Calculated properties

## cubic DyPdBi intermetallic in #216, substitutional lead on the bismuth site (Pb_Bi), 1 in 8
HSE06 hybrid DFT results
remark: doubtful: the cells may be in different spin or electronic states, so their differences needn't come from the stated change
DOS within ~0.4 eV of E_F: 0.424 states/eV per atom
spin polarization P close to the Fermi level: -74.83 %
total magnetization of the cell: 40.28 Bohr magnetons
maximum spin magnetic moment on a single atom: 5.043 Bohr magnetons

## monoclinic Na2MnSiO4 (sodium manganese silicate) in #7, neutral manganese interstitial (Mn_i), 32-atom cell
mBEEF results
total magnetization of the cell: 23.07 Bohr magnetons
maximum spin magnetic moment on a single atom: 4.496 Bohr magnetons